Simulation summary

2H-AlN, Mg_i, charge state 0, defect concentration 1×10²⁰ cm⁻³, orientational average / PBEsol (partly with r²SCAN force constants) + T-matrix and Boltzmann transport (remark: the same calculation in r2SCAN missed its lab check) / drop in κ_lat at T = 300 K 67 % / additional thermal resistivity at 300 K 6.5 m K/kW